Computed values

Crystal; Symmetry; System; Method; Remark; Result
diamond cubic Si; Fd-3m; Au on Si's site next to interstitial Mn, charge 0, spin 2, about Cs symmetry, nucleus: Si with 3 Si at 2.33 to 2.38 Å, 1 Au at 2.44 Å and 1 Mn at 2.77 Å, 2.77 Å from the atom with the most spin; HSE06 hybrid DFT; sensitive to the k-mesh; "spin-up minus spin-down electron count in the atom's Voronoi cell 0.049 electrons; atomic s spin population ρ_s (PAW sphere) 0.005 electrons; integrated p spin density inside the atomic PAW sphere 0.018 electrons"
the reaction AlH(CH3)2I* + Cu* → AlH(CH3)I* + Cu(CH3)* on Al/Cu-terminated θ-CuAl2(101); -; -; harmonic transition-state theory on r2SCAN+rVV10//rev-vdW-DF2; "the same calculation in rev-vdW-DF2 missed its lab check on barriers; a bond is so stretched that an adsorbate may be little more than its pieces; the barrier may be far too high, as the path may not begin at the reactant's lowest pose; only an estimate, as no saddle converged; further bonds break past the saddle"; "common logarithm of the rate constant of the forward reaction in s⁻¹ per site, at 200 °C and unit coverages -1.9; common logarithm of the rate constant of the forward reaction in s⁻¹ per site, at 300 °C and unit coverages 0.5; common logarithm of the rate constant of the forward reaction in s⁻¹ per site, at 400 °C and unit coverages 2.3"
amorphous InGaZnO4; -; "O atom (bonded to 2 Ga and 1 Zn; 3.20 Å from the defect) at an O vacancy with one H 2.2 Å away (charge -1; as H on metal; the missing O was bonded to 1 Ga and 2 Zn; the metals nearest to the vacant site are Zn at 1.6 Å, Ga at 1.7 Å, Zn at 1.7 Å, Zn at 2.7 Å and Zn at 3.3 Å)"; LAK on r2SCAN geometries; "such values missed their lab check; a learned potential made the glass; it may ionize in a larger cell; metals trap two of the electrons, and in HSE06 such forms are almost never as stable as charge +1"; ¹⁷O C_Q 4.82 MHz
tetragonal SrTiO3; I4/mcm; Re on Ti's site, net spin 0 μB at charge +3 and 1 μB at charge +2; HISS; "depends on the cell's size; may include a distortion of the host itself; such values missed their lab check"; "FWHM at 0 K of the luminescence from electron capture by a centre of charge +3 0.59 eV; emission bandwidth at 0 K for hole capture by a center of charge +2 0.59 eV"
wurtzite AlN with 2.08% of the anions replaced by As; -; fully relaxed Al48N47As supercell; r2SCAN meta-GGA; the same calculation in r2SCAN+rVV10 missed its lab check; "ε_∞,⊥ 4.30; ε_∞ parallel to c 4.51"
gas-phase silylation reaction ReCl5 + SiH4 → Re(SiH3)Cl4 + HCl; -; -; ωB97X-D3(BJ); -; "transition-state entropy relative to the separated reactants at 298 K and 1 bar for the triplet pathway -130.8 J/(mol K); zero-point energy contribution to the activation enthalpy relative to the separated reactants on the triplet pathway -0.5 kJ mol⁻¹"
Si_In near the a-HfO2/a-In3GaZn2O8 interface; -; 0.4 Å deep in the a-In3GaZn2O8 layer measured from interface 2, bonded to 6 O; HSE06 hybrid DFT; "one site in one model; shallow levels aren't counted; includes a wider rearrangement of the stack"; q for E_VBM ≤ E_F ≤ E_CBM in a-In3GaZn2O8 1 e
wurtzite AlN; P63mc; Zr on Al's site next to a vacancy of Al, charge +1, spin 3/2, about Cs symmetry, nucleus: Al with 4 N at 1.88 to 1.89 Å, 1.89 Å from the atom with the most spin, mean of 2 alike; r2SCAN on HSE06 geometries; "the ground state is unsure; the isotropic part lacks core polarization"; "²⁷Al isotropic hyperfine coupling constant -8.81 MHz; ²⁷Al dipolar hyperfine coupling b (A_∥ = a_iso + 2b) 0.40 MHz"
hydroxyl-covered hexagonal La2O3(0001) bearing 10.0 OH groups per square nanometer; -; "N atom (in C4H13N2OZr; bonded to 2 C and Zr; accepting an H bond from O; one of 2 alike) of the adsorbed product of the step O-Zr(NMe2)3* + H2O → O-Zr(NMe2)2(OH)* + HNMe2 (earlier: Zr(NMe2)4 binds at O-H and loses NMe2 as HNMe2), adsorbate coverage of 0.83 per nm²"; r2SCAN on r2SCAN+rVV10 geometries; "one of several forms of this termination; the surface is metastable, as it has a lower form; the product may have lower forms; a little less sure, as it converged slowly"; "q_Bader(N) with the core hole (hole charge included) -1.22 e; number of electrons gained by the adsorbate on core-hole formation from Bader analysis, which overestimates the charge transfer 0.17"
amorphous In-Ga-Zn-O (In:Ga:Zn = 2:1:3); -; "Zn atom (bonded to 4 O; 3.68 Å from the defect) at an O vacancy holding one H (charge +1; as H on metal; the missing O was bonded to 4 In; nearest metals In at 2.1 Å, In at 2.2 Å, In at 2.4 Å, In at 2.7 Å and Zn at 3.0 Å)"; r2SCAN meta-GGA; "not checked against measurements; a learned potential made the glass; without the cell's charged background, about 0.2 eV higher per unit of positive charge; with the core hole its sign may differ"; "Zn 1s BE shift (initial state only) vs. mean Zn BE of the defect-free film -0.19 eV; initial-state contribution to the Zn 1s binding energy shift, referenced to the same atom with no defect present 0.08 eV"
interstitial Ti in amorphous Si2N2O; -; q = +2, E_F = E_g/2 above the VBM, average of the lowest-energy sites of all cells; PBEsol on r2SCAN geometries; "not checked against measurements; a learned potential made the glass; the guest binds to a flaw of the glass in some cells; this method may prefer other sites"; "E_sol (ref. bulk Ti) 0.44 eV; solution energy relative to an isolated Ti atom -5.38 eV"
the aqueous conversion of [Fe(NO3)2(H2O)3] (pentagonal bipyramidal, quintet, ligand bound by 4 O) to [Fe(NO3)2(H2O)2] (octahedral, quintet, ligand bound by 4 O); -; "balanced by liquid water; ligand, in any protonation state: nitrate"; LC-ωPBE-D3(BJ)/SMD//B3LYP-D4 with no outer waters; not checked against measurements; Gibbs energy change under standard-state conditions at 25 °C 14.3 kJ mol⁻¹